Calculated properties

We ran r²SCAN with HSE06 band edges on Cu vacancy in Cu2InBSe4 [I-4] (site 2c at 0 0.5 0.25) and found that its (0/1-) level relative to the valence band maximum is 0.09 eV and its (0/1-) level's depth below the conduction band minimum is 1.63 eV.